Calculated properties

Compound, System, Method, Remark, Result
the reaction SiHOH* → OH* + SiH* on Ru(10-15), -, harmonic transition-state theory on optB88-vdW//rev-vdW-DF2, "the same calculation in rev-vdW-DF2 missed its lab check on barriers; the barrier may be far too high, as the path may not begin at the reactant's lowest pose", "log₁₀ of the forward rate constant kf (s⁻¹) at 200 °C 4.5; log₁₀ of the forward rate constant kf (s⁻¹) at 300 °C 5.8; log₁₀ of the forward rate constant kf (s⁻¹) at 400 °C 6.8; log10 of the reverse rate constant in s⁻¹ at 300 °C, per site at unit coverages 0.3"
elementary reaction Ta(NH₂)Cl* + H* → Ta(NH₂)* + HCl* on ε-TaN(101̄1) with N termination, -, harmonic transition-state theory on r2SCAN+rVV10//rev-vdW-DF2, "the same calculation in rev-vdW-DF2 missed its lab check on barriers; freeing the products takes more than this barrier; only an estimate, as no saddle converged; a reactant or product has no intact minimum", "common logarithm of the rate constant of the forward reaction in s⁻¹ per site, at 200 °C and unit coverages -21.0; common logarithm of the rate constant of the forward reaction in s⁻¹ per site, at 300 °C and unit coverages -15.0; common logarithm of the rate constant of the forward reaction in s⁻¹ per site, at 400 °C and unit coverages -10.8"
the reaction HCO* → CH* + O* on Ir(111) precovered with 7.8 O per nm², 1.03 nm² cell, harmonic transition-state theory on optB88-vdW//rev-vdW-DF2, the same calculation in rev-vdW-DF2 missed its lab check on clean surfaces' barriers, "log₁₀ of the forward rate constant kf (s⁻¹) at 200 °C -6.5; log₁₀ of the forward rate constant kf (s⁻¹) at 300 °C -3.1; log₁₀ of the forward rate constant kf (s⁻¹) at 400 °C -0.7; log10 of the reverse rate constant in s⁻¹ at 300 °C, per site at unit coverages 5.6"
CH₃I(ads) → CH₃(ads) + I(ads) on Si-terminated C54-phase TiSi₂(111), -, harmonic transition-state theory on optB88-vdW//rev-vdW-DF2, the same calculation in rev-vdW-DF2 missed its lab check on barriers, "log₁₀ of the forward rate constant kf (s⁻¹) at 200 °C 5.0; log₁₀ of the forward rate constant kf (s⁻¹) at 300 °C 6.4; log₁₀ of the forward rate constant kf (s⁻¹) at 400 °C 7.3; log10 of the reverse rate constant in s⁻¹ at 300 °C, per site at unit coverages -2.9; log10 of the reaction probability per incident gas molecule at 300 °C -4.1"